First-principles data

With PET-OMat-S (machine-learned potential), we obtain for AgPd2Ge [Fm-3m] a formation energy of -0.23 eV per atom.
Calculations on Sn2AlTaO6 [P4/mmm] with DFT-LDA yield a volume of 11.7 Å³ per atom.